Task: estimate the DFT (PBEsol) result for a neutral Al-on-Mo antisite defect (site 3 of 3) in Mo₃Cu₄Al₄ (Cm) (periodic cell with 33 atoms).
Answer: density of states within about 0.4 eV of the Fermi level 0.576 states/eV per atom

Q: What does HISS give for a (001)-oriented Ti₂TaGe₆ surface (C222) (13.5 Å thin film)?
A: The calculated band gap is 0.0 eV.

Q: What does DFT (r2SCAN) give for Zn substituting for Sn in IrSn (P-3m1) (1 in 18)?
A: The density of states within about 0.4 eV of the Fermi level is 0.433 states/eV per atom.

Q: What does DFT (PBEsol) give for Ga₂AlN₂As (P3m1)?
A: The density of states within about 0.4 eV of the Fermi level is 0.143 states/eV per atom, the shear modulus (Hill average) is 51.23 GPa, the Young's modulus (Hill average) is 134.5 GPa, the elastic constant C11 is 185.0 GPa, the elastic constant C12 is 67.31 GPa and the elastic constant C13 is 92.83 GPa.

Q: What does rev-vdW-DF2 give for a neutral Se vacancy defect (site 4 of 7) in HfSn₃SSe₇ (P3m1) (36-atom supercell, elemental reference states)?
A: The formation energy is 1.1 eV.

Task: estimate the DFT (r2SCAN) result for the (10-11) surface of Ta6Mo (R-3) (8.2 Å film).
Answer: work function 3.9 eV

Task: estimate the DFT (PBEsol) result for Mg₂Pd₄In₃ (P-3m1).
Answer: bulk modulus 108 GPa

Q: What does r²SCAN+D3(BJ) give for substitutional In on the Sb site (5-fold site) in stibnite (Sb₂S₃) (1/16 substitution)?
A: The lattice constant a is 11.51 Å, the lattice constant b is 3.821 Å, the lattice constant c is 11.19 Å, the mean distance from the doped site to its 5 nearest neighbours is 2.593 Å and the change in volume per atom is 0.036 %.